Q: What does HSE06-D3(BJ)//r2SCAN+rVV10 with a CCSD(T) cluster correction give for the reaction SiH2Cl2(g) → SiH2Cl* + Cl* (dissociative adsorption) at the two atoms of the upper terrace's last dimer (bare Si and bare Si) on otherwise H-covered Si(001)-2×1 with rebonded SB steps (4.73 nm² cell) (remark: r2SCAN+rVV10 missed its lab check on barriers)?
A: The forward reaction barrier from the adsorbed state is 0.24 eV, the E$_{TS}$ relative to separated reactants is -0.07 eV, the E$_{a}$,rev is 2.17 eV and the maximum uphill energy along the reaction pathway, from any state to any later one is 0.24 eV.

Q: What does r2SCAN+rVV10 give for the reaction O-H* + HfCl4 → O-HfCl3* + HCl (first ligand exchange) on OH-terminated amorphous Al$_{2}$O$_{3}$ (7.2 OH/nm²) (1.11 nm² supercell) (remark: this method missed its lab check on barriers; one patch of a glass that a learned potential made; other bonds change too; the saddle may be that of another motion)?
A: The forward reaction barrier from the adsorbed state is 0.89 eV, the E$_{TS}$ relative to separated reactants is -1.69 eV, the reverse barrier from an intermediate is 0.09 eV and the overall energy barrier including desorption (largest rise from any state to a later one) is 1.15 eV.

Task: estimate the HSE06-D3(BJ)//r2SCAN+rVV10 with a ωB97M-V cluster correction result for the etch step (*O)3Si(CH3) + H2O(g) → (*O)2Si(CH3)(OH) + *OH (H2O breaking the Si-O back bond) on hydroxylated α-cristobalite SiO$_{2}$(101) (4.9 OH/nm², single silanols) (cell area 1.63 nm²) (remark: r2SCAN+rVV10 missed its lab check on barriers).
Answer: ΔE‡ relative to the adsorbed reactants 2.12 eV, TS energy relative to isolated reactants 1.56 eV and E$_{a}$,rev 1.56 eV

Task: estimate the ωB97M-V//r2SCAN+rVV10 result for the ligand transfer O* + NbF5 → O-NbF4* + F*, which hands F to a top Hf atom (originally bonded to 5 O) on clean a-HfO$_{2}$ (1.19 nm² supercell) (remark: not checked against measurements; a higher saddle may lie on the way; a ligand has nearly transferred in the adsorbed state; one patch of a glass that a learned potential made).
Answer: intrinsic barrier from the adsorbed state 0.16 eV